First-principles data

the elementary step H2O2(ad) → OOH(ad) + H(ad) on acac-modified Rh(111) (ligand density 1.9 nm⁻²) (1.57 nm² cell, acac: acetylacetonate) was studied in rev-vdW-DF2 (remark: this method missed its lab check on clean surfaces' barriers; only an estimate, as no saddle converged; a reactant or product has no intact minimum; the clean surface's value is doubtful; the clean surface's cell may differ in width; further bonds break past the saddle), where its energy of the transition state less that on the clean surface, both relative to the gas equals -0.10 eV. gaseous Zr(NMe2)3(SMe) (name: tris(dimethylamido)(methanethiolato)zirconium) was studied in binary-encounter-Bethe (BEB) theory on G0W0 levels//ωB97X-D3(BJ) (remark: not checked against measurements), where its total electron-impact ionization cross section at 50 eV equals 37.8 Å², its total electron-impact ionization cross section at 70 eV equals 39.4 Å², its total electron-impact ionization cross section at 100 eV equals 37.9 Å², its total electron-impact ionization cross section at 200 eV equals 29.6 Å², its total electron-impact ionization cross section at 500 eV equals 17.1 Å² and its total electron-impact ionization cross section at 1000 eV equals 10.3 Å².